Simulation summary

[HSE06-D3(BJ)//r2SCAN+rVV10 with a CCSD(T) cluster correction] amorphous SiO2 with 1.4 free OH per nm², etch step (*O)SiF3 + HF(g) + HF(g) → *OH + HF(g) + SiF4(g) (HF breaking the last Si-O back bond, with a second HF as the proton's relay; once the site has reacted with 2 HF), at the Si that starts bonded to F at 1.56, F at 1.57, F at 1.58 and O at 1.59 Å, whose 1.59 Å bond breaks, 1.45 nm² cell (remark: not checked against measurements; one patch of a glass that a learned potential made; one site of one small amorphous model; the surface is metastable, as it has a lower form): coadsorption energy E_coads of both reactant molecules (negative = bound) = -1.08 eV, reaction energy ΔEr (free reactants → free products) = 0.10 eV, reaction energy ΔEr (free reactants to adsorbed products, desorption excluded) = -0.75 eV, total desorption energy of the two gaseous products = 0.85 eV
[rev-vdW-DF2//r2SCAN+rVV10] amorphous Si3N4 with 4.3 NH2 and 4.3 NH per nm², etch step (*N)3Si(NH2) + HF(g) + HF(g) → (*N)3SiF + HF(g) + NH3(g) (HF replacing NH2, with a second HF as the proton's relay), at the Si that starts bonded to N at 1.72, N at 1.75, N at 1.77 and N at 1.77 Å, whose 1.72 Å bond breaks, 1.16 nm² cell (remark: not checked against measurements; a proton is already shared or passed in the adsorbed state; one patch of a glass that a learned potential made; one site of one small amorphous model; the surface is metastable, as it has a lower form): coadsorption energy E_coads of both reactant molecules (negative = bound) = -1.84 eV